{"formula": "CdPb2SeTe2", "sg": "C2/m", "xc": "vdW-DF3-opt2", "remark": "doubtful: it includes the strain energy of another functional's geometry", "formation energy [eV per atom]": -0.4}